reaction Co(tmeda)Cl2* → Co(CH3N(CH2)CH2CH2N(CH3)CH3)Cl2* + H* on Si-terminated CoSi2(111) precovered with 8.1 Cl per nm², 1.49 nm² cell, tmeda: tetramethylethylenediamine
functional: optB88-vdW//rev-vdW-DF2
remark: the same calculation in rev-vdW-DF2 missed its lab check on clean surfaces' barriers; the barrier may be far too high, as the path may not begin at the reactant's lowest pose; the surface itself rearranges; the clean surface was searched harder than the layer; it binds differently on the clean surface
TS energy shift, covered minus clean surface, gas-referenced: 2.28 eV

elemental silicon (Si), Li–Zn complex (Li_i–Zn_Si), charge 0, spin 1/2, about C1 symmetry, nucleus: Si with 3 Si at 2.33 to 2.37 Å, 1 Zn at 2.45 Å and 1 Li at 2.65 Å, 3.85 Å from the atom with the most spin
functional: HSE06
remark: probably depends on the cell's size
atomic spin population (Voronoi partitioning): 0.102 electrons
atomic s spin population ρs (PAW sphere): 0.005 electrons
Np↑ − Np↓ in the atom's PAW sphere: 0.043 electrons
d-orbital spin population in the atom's PAW sphere: 0.001 electrons